DFT results

crystal	case	method	remark	result
gaseous Mo(iPrCp)H2	name: dihydrido(isopropylcyclopentadienyl)molybdenum	B2GP-PLYP-D3(BJ)//ωB97X-D3(BJ)	not checked against measurements	vertical ionisation energy (VIE) 7.48 eV; IE_ad (rearranged cation structure) 6.27 eV; VEA 0.69 eV
gaseous AlCl3(OH2)	name: aquatrichloroaluminium	B2GP-PLYP-D3(BJ)//ωB97X-D3(BJ)	not checked against measurements	vertical ionisation energy (VIE) 11.23 eV; first adiabatic ionization energy 10.37 eV; VEA 0.20 eV; EA_ad (anion is a loosely bound fragment complex) 0.92 eV; vertical detachment energy of the anion (weakly bound fragments) 6.39 eV
gaseous MoOCl	name: chlorooxomolybdenum	r2SCAN-D4//ωB97X-D3(BJ)	not checked against measurements	vertical ionisation energy (VIE) 8.55 eV; first adiabatic ionization energy 8.37 eV; VEA 1.21 eV
gaseous SeH(OEt)	name: ethoxohydridoselenium	CCSD(T)//ωB97X-D3(BJ)	not checked against measurements	vertical ionisation energy (VIE) 9.14 eV; adiabatic EA 0.51 eV; VDE of the anion 2.09 eV